First-principles data

1. orthorhombic HfSiO$_4$ (Cmmm, No. 65), (010)-oriented surface, 13.0 Å film: MACE-MPA-0 (machine-learned potential) surface energy 1.10 J/m2
2. BaCuCoAs2 (I-4m2): PBE calculated band gap 0.00 eV
3. triclinic H$_4$NiPdS$_2$O$_{10}$ (P-1, No. 2): MACE-MPA-0 (machine-learned potential) shear modulus (Hill average) 19.44 GPa, Young's modulus (Hill average) 49.03 GPa, highest zone-centre vibration of the computed cell 3519 cm⁻¹, Poisson's ratio (Hill average) 0.261, longitudinal speed of sound in a polycrystal 4.297 km/s, transverse speed of sound in a polycrystal 2.443 km/s
4. orthorhombic NbMoN$_2$ (Imm2, No. 44): RPBE (remark: doubtful: it includes the strain energy of another functional's geometry) formation energy -0.54 eV/atom
5. Ba2SrSn3O9 (P-3m1): r2SCAN (remark: doubtful: it includes the strain energy of another functional's geometry) formation energy -2.50 eV/atom
6. tetragonal ordered Hf$_{0.5}$Ti$_{0.5}$O$_2$ (I4$_1$md, No. 109): PBEsol mean electronic relative permittivity 6.176, long-wavelength refractive index (mean over directions) 2.485, birefringence (extraordinary less ordinary index) 0.170 [measured: Hf0.5Ti0.5O2 (orthorhombic, Pbcn): refractive index = 2.08 (film, at 550 nm, as deposited, XPS Hf:Ti 0.48:0.52)]
7. monoclinic WSTe (Pm, No. 6), isolated sheet, 1 layer: PBE+D3(BJ) mean distance to the nearest neighbour 2.541 Å, height between the outermost atoms 4.253 Å, lattice constant a 3.279 Å, lattice constant b 5.792 Å
8. SmScIr4 (F-43m): revPBE largest spin moment on one atom 5.792 μB
9. trigonal Na$_3$As$_2$PH$_{18}$ (P-3m1, No. 164): PET-OMat-S (machine-learned potential) shear modulus (Hill average) 7.17 GPa, Young's modulus (Hill average) 19.14 GPa, highest zone-centre vibration of the computed cell 1964 cm⁻¹, energy of mixing from NaPH6 and NaAsH6 in the R-3m structure -1.361 meV/atom
10. Sb3As5 (R3m): SevenNet-l3i5 (machine-learned potential) shear modulus (Hill average) 17.20 GPa, Young's modulus (Hill average) 43.92 GPa, highest zone-centre vibration of the computed cell 204.8 cm⁻¹, energy of mixing from Sb and As in the R-3m structure -2.185 meV/atom
11. Ti2N2ClBr (Pmm2), sheet, 1 layer: r2SCAN+rVV10 formation energy -1.78 eV/atom
12. defect chalcopyrite ZnGa$_2$S$_4$, zinc-site cadmium, 1 in 5: PET-OMat-S (machine-learned potential) substitution energy 0.38 eV
13. orthorhombic RhPtO$_4$ (Cmmm, No. 65), platinum-site bismuth, 1 in 4: LDA (remark: doubtful: it includes the strain energy of another functional's geometry) substitution energy 0.20 eV
14. orthorhombic NaMgF$_3$ (Pnma, No. 62), (001)-oriented surface, 5.4 Å film: r2SCAN surface energy 0.74 J/m2
15. alpha-LiGaO$_2$, (11-20)-oriented surface, 8.7 Å film: PBEsol mean distance to the nearest neighbour 1.947 Å, distance between the film's outermost nuclei 7.294 Å, shortest distance between two atoms 1.834 Å
16. tetragonal CoFe$_3$ (P4/mmm, No. 123), (110)-oriented surface, 7.9 Å film: MEAM (force field) surface energy 2.31 J/m2
17. SnBiSbTe4 (R3m): PBE (remark: doubtful: the gap is so narrow that the bands may be inverted) electron effective mass 0.12 m_e
18. monoclinic ordered Sb$_2$Se$_{1.5}$Te$_{1.5}$ (C2/m, No. 12), (010)-oriented surface, 8.3 Å film: HSE06 electron affinity 3.89 eV
19. orthorhombic TiCoSi (Pnma, No. 62), (001)-oriented surface, 6.9 Å film: r2SCAN density of states within about 0.2 eV of the Fermi level 1.044 states/eV per atom
20. orthorhombic TiSi (Cmmm, No. 65), (010)-oriented surface, 8.4 Å film: AM05 work function 3.28 eV
21. cubic ordered GaAs$_{0.75}$P$_{0.25}$ (P-43m, No. 215), neutral gallium-on-phosphorus antisite defect, 32-atom cell, from the pure elements: PBEsol formation energy 2.22 eV
22. tetragonal LiMnAsO$_4$ (I-4, No. 82), (100)-oriented surface, 7.5 Å film: PBE electron affinity 4.46 eV
23. trigonal Sc$_2$Ge$_2$S$_5$ (P-3m1, No. 164), isolated sheet, 2 layers: LDA electron affinity 5.35 eV
24. tetragonal Fe$_2$Si (I4/mmm, No. 139): PBEsol lattice constant a 2.666 Å, lattice constant c 8.777 Å, density 7.439 g/cm³, mean distance to the nearest neighbour 2.359 Å, shortest distance between two atoms 2.359 Å [measured: Fe2Si (phase not stated): density = 7 g/cm³]
25. tetragonal Nb$_2$Rh$_5$Cu$_2$Al$_5$ (P4mm, No. 99): SevenNet-0 (machine-learned potential) formation energy -0.70 eV/atom
26. orthorhombic Sn$_2$SiGeO$_8$ (Immm, No. 71): LDA electron effective mass 0.20 m_e
27. Ge2As2Te5 (P-3m1), neutral Te vacancy (next to 3 As), 36-atom cell: PBE0 (remark: doubtful) net spin moment of the cell 2 μB
28. trigonal La$_3$ScIn$_2$ (P-3m1, No. 164), (10-10)-oriented surface, 9.6 Å film: PBE work function 3.24 eV
29. FeAsS (P21/c): HSE06 calculated band gap 1.52 eV [measured: band gap = 0.78 eV]
30. Al4B4N4As3P (P-6m2): LDA (remark: doubtful: it includes the strain energy of another functional's geometry) formation energy -0.34 eV/atom
31. rhombohedral CdZnSSe (R3m, No. 160), (11-20)-oriented surface, 8.0 Å film: PBEsol ionization potential 5.85 eV
32. Mg2LaTaO6 (R-3): PBEsol lattice constant a 5.567 Å, lattice constant c 14.28 Å, density 6.039 g/cm³, mean distance to the nearest neighbour 2.044 Å, shortest distance between two atoms 2.000 Å